DFT results

Calculations on polar orthorhombic (Pca21) Hf0.5Zr0.5O2 with Sr on 3.12% of the cation sites and compensating vacancies on 1.56% of the O sites ((111) film at -2% biaxial strain, one quasi-random Zr16Hf15SrO63 cell, uniform polarization reversal with oxygen crossing the cation planes, through Pbcm) with r2SCAN+rVV10 (remark: this method missed its lab check; real films switch at far lower fields) yield an intrinsic coercive field for forward switching, from the steepest slope of the energy path of 15.9 MV/cm and an intrinsic coercive field from the maximum slope of the switching path, backward of 18.6 MV/cm.

Calculations on wurtzite AlN alloyed with Zn and Hf at 16.7% and 16.7% of the cation sites, respectively (film orientation (0001), biaxial strain 0%, one Al32Zn8Hf8N48 SQS, switching path: uniform, via layered hexagonal) with LDA (remark: the same calculation in r2SCAN+rVV10 missed its lab check; real films switch at far lower fields) yield an intrinsic coercive field for forward switching, from the steepest slope of the energy path of 25.9 MV/cm and an intrinsic coercive field from the maximum slope of the switching path, backward of 25.7 MV/cm.

Calculations on Pca2₁ HfO2 with 6.25% Y on cation sites, compensated by vacancies on 1.56% of O sites ((001) thin film, in-plane biaxial strain +1%, one Hf30Y2O63 quasirandom supercell, homogeneous ferroelectric switching along the polar/spacer layer-exchange path) with GGA-PBEsol (remark: the same calculation in r2SCAN+rVV10 missed its lab check; real films switch at far lower fields) yield an intrinsic coercive field for forward switching, from the steepest slope of the energy path of 23.5 MV/cm and an intrinsic coercive field from the maximum slope of the switching path, backward of 19.6 MV/cm.

With r²SCAN, we obtain for Pca2₁ HfO2 with 3.12% Be on cation sites, compensated by vacancies on 1.56% of O sites (film orientation (111), biaxial strain 0%, one Hf31BeO63 SQS, switching path: uniform, via Pbcm, oxygen through the cation planes) (remark: the same calculation in r2SCAN+rVV10 missed its lab check; real films switch at far lower fields) an intrinsic coercive field for forward switching, from the steepest slope of the energy path of 26.3 MV/cm and an intrinsic coercive field from the maximum slope of the switching path, backward of 19.0 MV/cm.

With r2SCAN+rVV10, we obtain for polar orthorhombic (Pca21) HfO2 with La on 12.5% of the cation sites and compensating vacancies on 3.12% of the O sites, with the dopants clustered on neighbouring sites (stress-free, Hf28La4O62 cell, uniform polarization reversal with oxygen crossing the cation planes, through Pbcm) (remark: this method missed its lab check; the polar phase is strongly distorted; real films switch at far lower fields) an intrinsic coercive field for forward switching, from the steepest slope of the energy path of 22.7 MV/cm and an intrinsic coercive field from the maximum slope of the switching path, backward of 22.7 MV/cm.

With LDA, we obtain for polar orthorhombic (Pca21) ZrO2 with Er on 6.25% of the cation sites and compensating vacancies on 1.56% of the O sites ((111) film at +2% biaxial strain, one quasi-random Zr30Er2O63 cell, uniform polarization reversal with the polar and spacer layers swapping roles) (remark: the same calculation in r2SCAN+rVV10 missed its lab check; real films switch at far lower fields) an intrinsic coercive field for forward switching, from the steepest slope of the energy path of 4.9 MV/cm and an intrinsic coercive field from the maximum slope of the switching path, backward of 4.6 MV/cm.

With GGA-PBEsol, we obtain for O-doped wurtzite Al0.75Sc0.25N with O on 6.25% of anion sites and charge-compensating vacancies on 2.08% of cation sites (film orientation (0001), biaxial strain +1%, one Al35Sc12N45O3 SQS, switching path: uniform, via layered hexagonal) (remark: the same calculation in r2SCAN+rVV10 missed its lab check; real films switch at far lower fields) an intrinsic coercive field for forward switching, from the steepest slope of the energy path of 20.1 MV/cm and an intrinsic coercive field from the maximum slope of the switching path, backward of 18.8 MV/cm.

With GGA-PBEsol, we obtain for polar orthorhombic (Pca21) Hf0.5Zr0.5O2 with Sc on 6.25% of the cation sites and Cl on 3.12% of the anion sites (zero stress, single Hf15Zr15Sc2O62Cl2 SQS cell, homogeneous polarization switching with polar and spacer layers interchanged) (remark: the same calculation in r2SCAN+rVV10 missed its lab check; real films switch at far lower fields) an intrinsic coercive field for forward switching, from the steepest slope of the energy path of 12.8 MV/cm and an intrinsic coercive field from the maximum slope of the switching path, backward of 4.9 MV/cm.

With r2SCAN+rVV10, we obtain for wz-Zn0.67Mg0.33O with Al and compensating vacancies on 4.17% and 2.08% of the cation lattice sites, respectively (cell relaxed to zero stress, single Zn29Mg16Al2O48 SQS, all units switched together via the layered hexagonal phase) (remark: this method missed its lab check; real films switch at far lower fields) an intrinsic coercive field for forward switching, from the steepest slope of the energy path of 11.2 MV/cm and an intrinsic coercive field from the maximum slope of the switching path, backward of 9.6 MV/cm.

Calculations on polar orthorhombic (Pca21) ZrO2 with Y on 12.5% of the cation sites and W on 6.25% of the cation sites (unstressed, one Zr26Y4W2O64 SQS, uniform polarization inversion, polar → tetragonal → reversed polar) with r2SCAN+rVV10 (remark: this method missed its lab check; the path passes a structure below both polar states; the tetragonal structure is distorted; real films switch at far lower fields) yield an intrinsic coercive field for forward switching, from the steepest slope of the energy path of 9.1 MV/cm and an intrinsic coercive field from the maximum slope of the switching path, backward of 9.7 MV/cm.

Calculations on wurtzite GaN alloyed with Ca and Sn at 25% and 25% of the cation sites, respectively (cell relaxed to zero stress, single Ga24Ca12Sn12N48 SQS, all units switched together via the layered hexagonal phase) with r2SCAN+rVV10 (remark: this method missed its lab check; real films switch at far lower fields) yield an intrinsic coercive field for forward switching, from the steepest slope of the energy path of 23.5 MV/cm and an intrinsic coercive field from the maximum slope of the switching path, backward of 21.2 MV/cm.

Calculations on wurtzite AlN alloyed with Li and Hf at 8.33% and 16.7% of the cation sites, respectively (cell relaxed to zero stress, single Al36Hf8Li4N48 SQS, all units switched together via the layered hexagonal phase) with LDA (remark: the same calculation in r2SCAN+rVV10 missed its lab check; real films switch at far lower fields) yield an intrinsic coercive field for forward switching, from the steepest slope of the energy path of 10.5 MV/cm and an intrinsic coercive field from the maximum slope of the switching path, backward of 11.8 MV/cm.

Calculations on substoichiometric polar Pca2_1 ZrO2 with uncompensated oxygen vacancies occupying 1.56% of the O sublattice (film normal (001), 0% biaxial strain, Zr32O63 supercell, collective polarization reversal by polar-spacer layer role swap) with LDA (remark: the same calculation in r2SCAN+rVV10 missed its lab check; real films switch at far lower fields) yield an intrinsic coercive field for forward switching, from the steepest slope of the energy path of 11.1 MV/cm and an intrinsic coercive field from the maximum slope of the switching path, backward of 9.5 MV/cm.

With r²SCAN, we obtain for anion-doped polar o-HfO2 with 3.12% of the anion sites occupied by N and 1.56% of the O sites vacant as charge compensation ((111) film, +2% biaxial strain, Hf32O61N2 supercell, uniform switching with O crossing the cation planes via Pbcm) (remark: the same calculation in r2SCAN+rVV10 missed its lab check; real films switch at far lower fields) an intrinsic coercive field for forward switching, from the steepest slope of the energy path of 22.1 MV/cm and an intrinsic coercive field from the maximum slope of the switching path, backward of 18.6 MV/cm.

Calculations on polar orthorhombic (Pca21) ZrO2 with Ta on 6.25% of the cation sites and N on 3.12% of the anion sites (stress-free, one quasi-random Zr30Ta2O62N2 cell, uniform polarization reversal through the tetragonal structure) with GGA-PBEsol (remark: the same calculation in r2SCAN+rVV10 missed its lab check; real films switch at far lower fields) yield an intrinsic coercive field for forward switching, from the steepest slope of the energy path of 10.1 MV/cm and an intrinsic coercive field from the maximum slope of the switching path, backward of 11.1 MV/cm.

Calculations on Si-doped polar orthorhombic Hf0.75Zr0.25O2 (Pca2₁) with Si on 6.25% of cation sites (zero stress, single Hf23Zr7Si2O64 SQS cell, homogeneous polarization switching with polar and spacer layers interchanged) with GGA-PBEsol (remark: the same calculation in r2SCAN+rVV10 missed its lab check; real films switch at far lower fields) yield an intrinsic coercive field for forward switching, from the steepest slope of the energy path of 9.0 MV/cm and an intrinsic coercive field from the maximum slope of the switching path, backward of 8.9 MV/cm.